Calculated properties

| formula | space group | case | functional | result |
|---|---|---|---|---|
| monoclinic Y3RhNi | P2_1/m | - | vdW-DF3-opt2 | D(E) averaged from about 0.2 eV below to about 0.2 eV above E_F 0.810 states/eV per atom |
| Mg2Sc2Zr | - | (001) film, about 11 Å thick (on the ordered crystal's own axes), with Li for the outermost Mg | MVS | D(E) averaged from about 0.2 eV below to about 0.2 eV above E_F 0.951 states/eV per atom |
| orthorhombic La3Cu2Sn2 | Immm | - | r²SCAN+D3(BJ)-ATM | D(E) averaged from about 0.2 eV below to about 0.2 eV above E_F 0.649 states/eV per atom; spin polarisation in the vicinity of the Fermi level 34.92 %; largest atomic spin magnetic moment 0.163 Bohr magnetons |
| monoclinic ZrTa5Ru6 | P2/m | (001) face, 6.8 Å film | HISS | D(E) averaged from about 0.2 eV below to about 0.2 eV above E_F 0.451 states/eV per atom |
| tetragonal HfPt2 | I4/mmm | (101) face, 12.7 Å film | optB88-vdW | D(E) averaged from about 0.2 eV below to about 0.2 eV above E_F 0.460 states/eV per atom |
| rhombohedral ZrTa2Ir2Ga2 | R-3m | (10-11) face, 11.1 Å film | GGA-PBEsol | D(E) averaged from about 0.2 eV below to about 0.2 eV above E_F 0.767 states/eV per atom |
| YSc2CuAl3Ge2 | Amm2 | - | vdW-DF | D(E) averaged from about 0.2 eV below to about 0.2 eV above E_F 0.482 states/eV per atom |
| Mo2Zn | P-3m1 | (10-10) surface, 15.3 Å film | GGA-PBEsol | D(E) averaged from about 0.2 eV below to about 0.2 eV above E_F 0.721 states/eV per atom |
| tetragonal Ti3Nb2C2N3 | I4/mmm | - | GGA-PBEsol | D(E) averaged from about 0.2 eV below to about 0.2 eV above E_F 0.381 states/eV per atom; Voigt–Reuss–Hill shear modulus 190.7 GPa; Young's modulus E in the Hill approximation 472.6 GPa; elastic stiffness c11 552.6 GPa; elastic stiffness c12 231.5 GPa; elastic stiffness c13 126.4 GPa |
| Ba2IrO4 | I4/mmm | (100) surface, 10.0 Å film | SCAN+rVV10 | D(E) averaged from about 0.2 eV below to about 0.2 eV above E_F 0.526 states/eV per atom |
| hexagonal La2RhAs2 | P6_3/mmc | (11-20) face, 4.2 Å film | HSE06 | D(E) averaged from about 0.2 eV below to about 0.2 eV above E_F 0.612 states/eV per atom |
| tetragonal Ir3CuAl4 | P4/mmm | (110) face, 6.3 Å film | r²SCAN | D(E) averaged from about 0.2 eV below to about 0.2 eV above E_F 0.461 states/eV per atom |